Computed values

crystal	space group	system	functional	remark	result
Ga2BaTe4	Cccm, no. 66	-	PET-OMat-S (machine-learned potential)	without LO-TO splitting	top optical phonon 223 cm-1
Pb4S2SeTe	P4mm	+3% uniaxial strain along [100]	WC	doubtful: the gap is so narrow that the bands may be crossed or inverted	computed band gap 0.11 eV
Al6GaP4As3	R3m, no. 160	+2% equibiaxial strain in (11-20), other strain components zero	DFT-HSE06	-	computed smallest direct gap 2.258 eV
Cu2Ru4NbTa	I4/mmm, no. 139	-	DFT-PBEsol	-	density of states within about 0.2 eV of the Fermi level 0.997 states/eV per atom; shear modulus (Hill average) 112.9 GPa; Young's modulus (Hill average) 296.4 GPa; elastic constant C11 417.0 GPa; elastic constant C12 135.0 GPa; elastic constant C13 232.9 GPa